LaFeCN (P4/nmm, No. 129) by r2SCAN+rVV10 => electronic density of states near the Fermi level (within about 0.2 eV) 0.382 states/eV per atom
LaCoSb2(100) surface (P4/nmm, No. 129), 6.5 Å slab by r2SCAN (remark: doubtful) => electronic density of states near the Fermi level (within about 0.2 eV) 0.575 states/eV per atom, near-EF spin polarization -23.62 %
BaZnInGa2 (Imm2, No. 44) by r2SCAN+SOC => electronic density of states near the Fermi level (within about 0.2 eV) 0.347 states/eV per atom
Rh2PdSi2(100) surface (P4/mbm, No. 127), 13.8 Å slab by r2SCAN => electronic density of states near the Fermi level (within about 0.2 eV) 0.467 states/eV per atom
MgPdAuZn, slab cut parallel to the (110) plane, thickness ~13 Å, Ag replacing the outermost Au atoms by r2SCAN => electronic density of states near the Fermi level (within about 0.2 eV) 0.371 states/eV per atom
iron (Fm-3m, No. 225) by PBEsol => electronic density of states near the Fermi level (within about 0.2 eV) 1.643 states/eV per atom, mean Fermi speed 3.715 10⁵ m/s, near-EF spin polarization -8.72 %
Ca4La (R-3m, No. 166) by HSE06 => electronic density of states near the Fermi level (within about 0.2 eV) 1.171 states/eV per atom
TiVCrMn(110) surface (P4mm, No. 99), 10.2 Å slab by HSE06 (remark: doubtful: a missing or small moment may come from starting with too little spin, or none) => electronic density of states near the Fermi level (within about 0.2 eV) 0.861 states/eV per atom
Ti2TaNbN4 (I4/mmm) by HSE06 => electronic density of states near the Fermi level (within about 0.2 eV) 0.360 states/eV per atom
Ta2VFe3(10-10) surface (P63/mmc, No. 194), 12.6 Å slab by r2SCAN (remark: doubtful) => electronic density of states near the Fermi level (within about 0.2 eV) 0.889 states/eV per atom, near-EF spin polarization 0.37 %, largest atomic spin magnetic moment 2.630 Bohr magnetons
CaYS2 (P63/mmc), (11-20) surface, 7.7 Å film by PBEsol => electronic density of states near the Fermi level (within about 0.2 eV) 0.550 states/eV per atom
CoCu2(111) surface (Fm-3m, No. 225), 12.5 Å slab by PBEsol => electronic density of states near the Fermi level (within about 0.2 eV) 1.630 states/eV per atom, near-EF spin polarization -79.13 %, largest atomic spin magnetic moment 1.543 Bohr magnetons